Calculated properties

Q: What does transition-state theory on PBE0-D3(BJ) give for the gas-phase reaction Co(Me-amd)3 + H2O → Co(OH)(Me-amd)2 + HMe-amd (Me-amd: N,N'-dimethylacetamidinato) (remark: not checked against measurements; the saddle lies below the separated products; the products need a change of spin; the barrier from the reactants' complex may be much higher)?
A: The log10 of the pseudo-first-order rate constant in s⁻¹ at 100 Pa of co-reactant and 200 °C is -2.5, the log10 of the pseudo-first-order rate constant in s⁻¹ at 100 Pa of co-reactant and 300 °C is -1.5 and the log10 of the pseudo-first-order rate constant in s⁻¹ at 100 Pa of co-reactant and 400 °C is -0.8.